First-principles data

An O atom (neighbours Ga at 1.86 Å (which has 4 O), Ga at 1.90 Å (5 O), Ga at 1.99 Å (5 O)) in non-crystalline Ga-Zn oxide of metal composition Ga:Zn = 5:1 (pristine, quenched model 5, 1 eV broadening, energies calibrated against the measured ZnO peak) was studied in LAK with a full core hole on r2SCAN geometries (remark: not checked against measurements; a learned potential made the glass), where its absolute height of the 1st of 4 peaks in the oxygen K-edge absorption spectrum equals 1.18 Mb, its X-ray absorption cross-section σ at the 2nd of 4 O K-edge peaks equals 1.18 Mb, its σ_peak (O K-edge XAS, peak 3 of 4) equals 0.56 Mb and its maximum cross-section of the 4th of 4 peaks in the O K-edge absorption spectrum equals 0.50 Mb.